Calculations on a neutral Br-on-Ag antisite (BrAg) (4-fold site) in CsAgBr₂Cl (I4/mmm, No. 139) (calculated in a cell of 30 atoms) with HSE12 (remark: doubtful) yield a net μ_spin per cell of 0.000 Bohr magnetons.

With PBEsol, we obtain for Rh incorporated on the Ag sublattice (RhAg) in delafossite silver aluminate (R3̄m, No. 166) (1-in-7 replacement) (remark: doubtful) a net μ_spin per cell of 0.125 Bohr magnetons and a largest local spin magnetic moment μ_spin of 0.106 Bohr magnetons.

With PBEsol, we obtain for Bi incorporated on the Ba sublattice (BiBa) in Ba₂NbIrO₆ (Fm3̄m, No. 225) (1-in-8 replacement) (remark: doubtful) a net μ_spin per cell of 0.116 Bohr magnetons and a largest local spin magnetic moment μ_spin of 0.033 Bohr magnetons.

Calculations on Nb incorporated on the Ge sublattice (NbGe) (site 2 of 2) in Ge₃N₄ (germanium nitride) (P31c, No. 159) (1-in-12 replacement) with TASK yield a net μ_spin per cell of 1 Bohr magnetons and a largest local spin magnetic moment μ_spin of 0.763 Bohr magnetons.

With WC, we obtain for Ta incorporated on the Hf sublattice (TaHf) in ordered Hf₀.₅Zr₀.₅O₂ (P4̄m2, No. 115) (doped with 25% tantalum and biaxially strained by +1.2% in the (001) plane) (remark: doubtful: the moment doesn't fit the electron count, so bands are partly filled on this k-mesh) a net μ_spin per cell of 0.630 Bohr magnetons and a largest local spin magnetic moment μ_spin of 0.233 Bohr magnetons.

Calculations on N incorporated on the O sublattice (NO) (5-fold site) in Ba₃NiGe₂O₈ (P3̄m1, No. 164) (1-in-16 replacement) with r2SCAN yield a net μ_spin per cell of 5 Bohr magnetons and a largest local spin magnetic moment μ_spin of 1.762 Bohr magnetons.

Calculations on a neutral Cd monovacancy (VCd) (site 1 of 3) in ordered Cd₀.₇₅Zn₀.₂₅S (R3m, No. 160) (calculated in a cell of 32 atoms) with PBEsol (remark: doubtful: the moment doesn't fit the electron count, so bands are partly filled on this k-mesh) yield a net μ_spin per cell of 1.206 Bohr magnetons and a largest local spin magnetic moment μ_spin of 0.211 Bohr magnetons.

With MGGAC, we obtain for Br incorporated on the C sublattice (BrC) in AgNCO (P2₁/m, No. 11) (1-in-8 replacement) a net μ_spin per cell of 1.003 Bohr magnetons and a largest local spin magnetic moment μ_spin of 0.319 Bohr magnetons.